With r²SCAN+U, we obtain for Co2VO4 (cobalt vanadium oxide) in I4_1/amd, #141 an energy above competing phases of 47 meV/atom.
With HSE06, we obtain for Mg2AsN3 in Cc, #9 an energy above competing phases of 31 meV/atom.